Simulation summary

Within r²SCAN, the Fe-Pt compound Fe5Pt4 in I4/mmm, #139 (magnetic ordering: ferromagnetic) is found to have a density of states within about 0.4 eV of the Fermi level of 0.699 states/eV per atom, a spin polarisation near the Fermi level of -65.75 % and a largest spin moment on one atom of 3.251 μB.